Calculations on the etch step (*Si)SiF3 + F2(g) → *SiF + SiF4(g) (F2 breaking the last Si-Si back bond; once the site has reacted with 2 F2) on (111) surface of silicon with one F atop every top-layer Si atom (1.15 nm² cell) with rev-vdW-DF2//r2SCAN+rVV10 (remark: r2SCAN+rVV10 missed its lab check on barriers; a higher saddle may lie on the way; a lower path may exist; an adsorbed atom starts beneath the surface; other bonds change too; the etchant has already bound at the start; the saddle may be that of another motion) yield an activation energy barrier, intermediate as reference of 1.29 eV and an ETS − E_separated reactants of 0.12 eV.

Calculations on the 11 O atoms (those within 4 Å of the defect) at an O vacancy (charge +2; the missing O was bonded to 1 In, 1 Ga and 2 Zn; nearest metals Zn at 2.2 Å, In at 2.5 Å, Ga at 2.7 Å, Zn at 3.0 Å and In at 3.5 Å) in amorphous InGaZnO4 (cooled at 3 K/ps) with r2SCAN (remark: not checked against measurements; a learned potential made the glass; includes a lasting rearrangement of the glass; without the cell's charged background, about 0.2 eV higher per unit of positive charge) yield an average initial-state O 1s core-level binding energy shift relative to the same atoms in the defect-free structure of 0.25 eV.